Simulation summary

Calculations on orthorhombic Ca3Ga4O9 (space group No. 35) with HSE yield a ΔH_f of -2.42 eV/atom.
With r²SCAN, we obtain for rhombohedral B2Ba3O6 (space group No. 167) a ΔH_f of -3.02 eV/atom.
Calculations on PtSi3P2 (space group P1) with r²SCAN yield a ΔH_f of -0.46 eV/atom.
With r²SCAN, we obtain for Sr4Ta2O9 (space group P-3c1) a ΔH_f of -3.23 eV/atom.
Calculations on tetragonal F7K3Si (space group No. 127) with r2SCAN+rVV10 yield a ΔH_f of -3.37 eV/atom.
Calculations on AgCuNiSnO4 (space group P2/m) with r²SCAN yield a ΔH_f of -1.12 eV/atom.
With r²SCAN, we obtain for rhombohedral AlCa2Pd3 (space group No. 166) a ΔH_f of -0.82 eV/atom.
Calculations on monoclinic BaBiSb (space group No. 11) with vdW-DF-cx yield a ΔH_f of -0.76 eV/atom.
With r²SCAN, we obtain for orthorhombic Mn2NPY (space group No. 63) a ΔH_f of -1.12 eV/atom.
With GGA-PBEsol, we obtain for cubic Cu3Te4Ti (space group No. 215) a ΔH_f of -0.29 eV/atom.
Calculations on tetragonal La2PbSe4 (space group No. 122) with r2SCAN+rVV10 yield a ΔH_f of -1.87 eV/atom.
With r²SCAN, we obtain for tetragonal Ag2NdSi2 (space group No. 139) a ΔH_f of -0.47 eV/atom.